GGA-PBEsol run on AlBIn2Sb4 (Amm2, orthorhombic) finished: V/N = 28.6 Å³ per atom